crystal & space group & functional & remark & mixing energy relative to Pb$_4$CdTe$_5$ and Pb$_4$CdS$_5$ in the Immm structure [meV per atom] \\
\hline
Pb$_4$CdTe$_2$S$_3$ & Immm, no. 71 & SCAN & doubtful: it includes the strain energy of another functional's geometry & 39.99 \\